Simulation summary

RPBE ΔSCF on r²SCAN+rVV10 geometries predicts that a surface Mo atom (bonded to 2 O and 10 Mo, and to Cl of the adsorbate; 1.1 Å below the adsorbate-free surface's top heavy atom; one of 2 alike) beside intact adsorbed MoCl5 on Mo(110) slab with a p(2×1) array of O adatoms in threefold-coordinated hollows (½ monolayer) (surface coverage 0.89 nm⁻²) (remark: its lab check passed, but had no case like this; partly dissociated, with a bond stretched by over 18%; at best metastable, as a reacted form is lower) has a Mo 3d5/2 core-level binding energy relative to E_F (calibrated against one experimental peak) of 228.28 eV and a Mo 3d5/2 core-level shift with respect to the substrate line of 0.39 eV.